At the ωB97M-V/C-PCM//B3LYP-D4 level, F⁻ attack on a Ge(SiH3)(OH)2-SiH3 cluster representing SiGe with Ge–Si bond rupture in aqueous medium (plus 2 explicit H2O, etchant conc. 1 M, proceeding associatively) (remark: this method missed its lab check; the change with temperature is unreliable; ωB97M-V's barriers for Ge and SiGe are far above those from measured etch rates) shows a log10 of the Eyring rate per bond in s⁻¹ (80 °C, 1 mol/L of etchant) of -2.8.

At the r²SCAN-D4/SMD//B3LYP-D4 level, Si–C bond cleavage in Si(CH2SiH3)(OH)2-CH2SiH3 (SiC or SiCO cluster model) via acid hydrolysis with H3O⁺ in water (1 M etchant, +3 explicit H2O, direct reaction, no adduct formed) (remark: this method missed its lab check; the change with temperature is unreliable; a lower path may exist; probably too high, as the hydronium must stay beside the bond) shows a log10 of the Eyring rate per bond in s⁻¹ (80 °C, 1 mol/L of etchant) of -10.2 and a log10 of the Eyring rate per bond in s⁻¹ (160 °C, 1 mol/L of etchant) of -7.5.